crystal; system; method; average Sc–O(carboxyl) bond length [Å]; mean Sc–OH bond length (ligand alcohol OH) [Å]; mean Sc–O(hydroxido) bond length [Å]; mean scandium–oxygen distance for inner-sphere water ligands [Å]; H-bond count with outer waters (solute as donor); H-bond count with outer waters (solute as acceptor)
[Sc(C6H5O7)(OH)(H2O)3]⁻(aq); "capped trigonal prismatic, singlet, ligand bound by 1 alcohol OH and 2 carboxyl O, protonated at coordinated alcohol O; ligand, in any protonation state: citrate"; B3LYP-D4/C-PCM with 12 explicit outer waters; 2.162; 2.273; 2.044; 2.228; 5; 9